HSE06+D3 gives CSe2 (space group P42/mnm) (at 4 GPa) a dilatation ΔV/V of -34.04 %.

HSE06 gives Al₃Se₂ (space group R3̄m) a formation energy per atom of -0.32 eV per atom.

r²SCAN predicts that V₄C₂SnPb (space group P6̄m2) has a formation energy per atom of -0.35 eV per atom.

r²SCAN gives NbHf₂AlO₈ (space group I4̄m2) a calculated band gap of 2.92 eV.

r²SCAN predicts that TiCu₂Rb₂S₄ (space group P4₂/mcm) (+0.5% biaxial strain in the (001) plane) has an electron band mass of 0.98 m₀.

r²SCAN gives LuLa₆Se₈ (space group Fm3̄m) a bulk modulus K of 63 GPa.

rVV10 predicts that Sn₂SiSSe₅ (space group P3m1) (remark: without LO-TO splitting) has an ω_max(Γ) of 405 1/cm.

r²SCAN predicts that CdTl₂GeS₄ (space group I4̄2m) has a directionally averaged hole effective mass (harmonic mean) of 0.786 m₀, a Voigt–Reuss–Hill shear modulus of 12.42 GPa, a Young's modulus E in the Hill approximation of 33.04 GPa, an elastic constant C11 of 50.52 GPa and an elastic constant C12 of 18.89 GPa.

BEEF-vdW predicts that AlTa₅ (space group C2/m) (at 3 GPa) has an electronic DOS in a window of about ±0.2 eV centered on the Fermi energy of 0.798 states/eV per atom.

optPBE-vdW gives Ti₂HfScN₄ (space group P2/m) an electronic DOS in a window of about ±0.2 eV centered on the Fermi energy of 0.389 states/eV per atom.

MACE-MPA-0 (machine-learned potential) gives Al₃Co₂RhHf₃ (space group P6̄2m) a Voigt–Reuss–Hill shear modulus of 52.94 GPa, a Young's modulus E in the Hill approximation of 142.8 GPa, an elastic constant C11 of 233.2 GPa, an elastic constant C12 of 116.4 GPa, an elastic constant C13 of 144.2 GPa and an elastic constant C33 of 162.2 GPa.

PBEsol predicts that VTiZrN₃ (space group P3̄m1) (P-3m1 order with 33% unlike pairs) has an electronic DOS in a window of about ±0.4 eV centered on the Fermi energy of 0.529 states/eV per atom and an energy relative to the ordered P3m1 structure of -2.986 meV per atom.

LDA predicts that BiLi (space group R3̄m) (remark: doubtful) has an energy difference ΔE with respect to the P4/mmm phase of 43.04 meV per atom.

HSE06 gives RaSb2O6 (space group P-31m) a length of lattice vector a of 5.335 Å, a unit-cell parameter c of 5.981 Å, a density of 6.370 g/cc and an average nearest-neighbor distance of 2.083 Å.

PET-OMat-S (machine-learned potential) predicts that InGeSb (space group R3m) has an average volume per atom of 29.5 Å³ per atom.

r²SCAN+rVV10 gives CrZrSb (space group Pnma) a largest on-site spin moment of 3.399 μ_B.